Calculated properties

Task: estimate the SevenNet-l3i5 (machine-learned potential) result for tetragonal GeSiO₄ (space group I4₁/amd, No. 141).
Answer: highest zone-centre vibration of the computed cell 977.4 cm⁻¹

Task: estimate the TPSS result for orthorhombic CaLiN(010) surface (space group Pnma, No. 62) (slab thickness = 5.4 Å).
Answer: ionization potential 3.2 eV

Q: What does PBEsol give for a Si-for-I substitution (SiI) (site 1 of 2) in monoclinic ZnI₂O₆ (space group P2₁, No. 4) (12.5% Si doping)?
A: The net spin moment of the cell is 1 μB and the largest spin moment on one atom is 0.167 μB.

Q: What does HSE06 give for monoclinic Bi₂SbAsSeTe₅ (space group Pm, No. 6)?
A: The theoretical band gap is 0.3 eV.

Task: estimate the SevenNet-0 (machine-learned potential) result for tetragonal TlNiFeS₂ (space group I4̄m2, No. 119) (remark: not the ground state).
Answer: formation energy -0.4 eV per atom

Task: estimate the HSEsol result for a 2D slab of MoO₂Br₂ (molybdenum dibromide dioxide).
Answer: theoretical widest gap near the Fermi level 2.339 eV and theoretical gap between filled and empty levels 2.339 eV

Q: What does RPBE+D3 give for a neutral Te-on-Se antisite in Al2TeSe (space group R3m) (28-atom cell, from the pure elements) (remark: doubtful: it includes the strain energy of another functional's geometry)?
A: The formation energy is 0.7 eV.

Task: estimate the HSE06 result for a slab model of the (0001) surface of LaAl₃ (lanthanum trialuminide) (ca. 9 Å thick, outermost aluminum exchanged for gold).
Answer: theoretical band gap 0.0 eV

Q: What does PET-OMAD-S (machine-learned potential) give for rhombohedral In₂PAs(112̄0) surface (space group R3m, No. 160) (slab thickness = 4.2 Å)?
A: The surface energy is 0.5 J/m².

Q: What does PBEsol give for tetragonal Si₂CGe (space group P4̄m2, No. 115)?
A: The lattice constant a is 3.484 Å, the lattice constant c is 9.949 Å, the density is 3.872 g/cm³, the mean distance to the nearest neighbour is 2.108 Å and the shortest distance between two atoms is 1.984 Å.

Q: What does PBEsol give for an Al-for-Zn substitution (AlZn) (site 3 of 4) in orthorhombic Zn₇MgO₈ (space group Amm2, No. 38) (1/14 substitution)?
A: The lattice constant a is 3.223 Å, the lattice constant b is 12.87 Å, the lattice constant c is 9.084 Å, the mean distance from the doped site to its 4 nearest neighbours is 1.803 Å and the change in volume per atom is -0.056 %.

Q: What does PBEsol give for rhombohedral Zn₂STe(112̄0) surface (space group R3m, No. 160) (slab thickness = 6.1 Å)?
A: The ionization potential is 5.5 eV.

Task: estimate the PBEsol result for trigonal TaZr₂C₃(101̄0) surface (space group P3̄m1, No. 164) (slab thickness = 8.4 Å).
Answer: work function 3.6 eV

Q: What does PET-MAD-S 1.6+D3(BJ) (machine-learned potential) give for the (0001) surface plane of trigonal LuF₃ (lutetium fluoride) (space group P3̄c1, No. 165) (slab thickness = 10.3 Å)?
A: The surface energy is 0.8 J/m².

Q: What does LDA give for tetragonal PtCo₂Fe₃(110) surface (space group P4/mmm, No. 123) (slab thickness = 5.9 Å)?
A: The work function is 4.9 eV.

Task: estimate the r2SCAN0 result for In2GaAlO6 (space group R3).
Answer: theoretical widest gap near the Fermi level 4.669 eV and theoretical gap between filled and empty levels 4.669 eV

Q: What does r2SCAN give for corundum-type indium oxide?
A: The lattice constant a is 5.508 Å and the lattice constant c is 14.56 Å.
In experiments on it, a = 5.478, c = 14.51 Å (rhombohedral).

Q: What does PET-OMat-S+D3(BJ) (machine-learned potential) give for a neutral P vacancy (VP) (site 1 of 6) in trigonal Ga₅InP₆ (space group P3m1, No. 156) (vs. pure elements, 36 atoms/cell)?
A: The formation energy is 3.2 eV.

Task: estimate the optB88-vdW result for tetragonal SnSi₃Ge₄ (space group I4̄2m, No. 121) (remark: doubtful: it includes the strain energy of another functional's geometry).
Answer: formation energy 0.1 eV per atom

Q: What does HSE06 give for an Al-for-Mo substitution (AlMo) in hexagonal MoWTe₄ (space group P6̄m2, No. 187) (1/4 substitution) (remark: doubtful)?
A: The net spin moment of the cell is 1 μB.

Task: estimate the PBE result for WSiC2 (space group P3m1).
Answer: density of states within about 0.4 eV of the Fermi level 0.293 states/eV per atom

Task: estimate the PBEsol result for orthorhombic CoTh₂N₃(100) surface (space group Immm, No. 71) (slab thickness = 3.5 Å).
Answer: density of states within about 0.2 eV of the Fermi level 0.568 states/eV per atom, spin polarisation near the Fermi level -44.49 % and largest spin moment on one atom 0.516 μB

Q: What does PBEsol give for neutral O at an interstitial site (Oᵢ) in rhombohedral Al₂In₅P₇ (space group R3m, No. 160) (vs. pure elements, 42 atoms/cell)?
A: The formation energy is -2.4 eV.

Q: What does HSE06@PBE give for a sheet of tetragonal BiOCl (space group P4/nmm) (3 layers)?
A: The ionization potential is 8.2 eV.

Task: estimate the PET-MAD-S 1.6 (machine-learned potential) result for a neutral B vacancy (VB) in AlB2-type zirconium diboride (24-atom cell, B-rich growth conditions).
Answer: formation energy 2.7 eV

Task: estimate the LDA result for a 2D slab of trigonal GaInSe₂ (space group P3̄m1, No. 164) (1L) (remark: doubtful).
Answer: electron affinity 4.6 eV

Task: estimate the PBEsol result for the (001) surface plane of orthorhombic MnAs (manganese arsenide) (space group Pnma, No. 62) (slab thickness = 6.0 Å).
Answer: surface energy 1.6 J/m²

Q: What does LDA give for a neutral Ge vacancy (VGe) (next to 4 Si) in tetragonal SiGe (space group I4̄m2, No. 119) (periodic cell with 30 atoms)?
A: The theoretical gap between filled and empty levels is 0.000 eV.

Task: estimate the LDA result for a neutral P-on-N antisite in B2NP (space group P3m1) (36-atom cell, from the pure elements) (remark: doubtful: it includes the strain energy of another functional's geometry).
Answer: formation energy 0.5 eV

Q: What does non-SCC DFTB+LJ (tight binding) give for the (111) surface plane of diamond (carbon) (H-capped slab of thickness 14.4 Å)?
A: The theoretical smallest direct gap is 7.905 eV.
Experiment gives bulk C (diamond, Fd-3m) a smallest direct gap of 7.3 eV.

Q: What does PBEsol give for tetragonal CdSrSbF(100) surface (space group P4/nmm, No. 129) (slab thickness = 8.9 Å)?
A: The mean distance to the nearest neighbour is 2.593 Å, the distance between the film's outermost nuclei is 6.985 Å and the shortest distance between two atoms is 2.332 Å.

Q: What does LDA give for rhombohedral TiBi₂MgO₆ (space group R3, No. 146)?
A: The lattice constant a is 5.523 Å and the lattice constant c is 13.64 Å.